Calculated properties

| formula | case | functional | remark | result |
|---|---|---|---|---|
| free pair of neutral helium and ruthenium atoms | lowest-energy electronic solution found, head-on encounter, energy as E_CM | scalar-relativistic Hartree-Fock | not checked against measurements | distance of closest approach r_0 at E = 1000 eV 0.2682 angstrom; distance of closest approach r_0 at E = 3000 eV 0.1506 angstrom |
| an isolated pair of neutral Ar and Ru atoms | lowest electronic state found, head-on collision, by centre-of-mass energy | scalar-relativistic MP2 | not checked against measurements | distance of closest approach r_0 at E = 3000 eV 0.3854 angstrom |
| free pair of neutral chlorine and silver atoms | lowest-energy electronic solution found, head-on encounter, energy as E_CM | scalar-relativistic PBE0 | not checked against measurements | distance of closest approach r_0 at E = 1000 eV 0.566 angstrom; distance of closest approach r_0 at E = 3000 eV 0.386 angstrom |
| an isolated pair of neutral Li and B atoms | lowest electronic state found, head-on collision, by centre-of-mass energy | scalar-relativistic Hartree-Fock | not checked against measurements | distance of closest approach r_0 at E = 1 eV 1.494 angstrom; distance of closest approach r_0 at E = 3 eV 1.283 angstrom; distance of closest approach r_0 at E = 10 eV 0.956 angstrom; distance of closest approach r_0 at E = 30 eV 0.644 angstrom; distance of closest approach r_0 at E = 100 eV 0.4142 angstrom; distance of closest approach r_0 at E = 300 eV 0.2538 angstrom |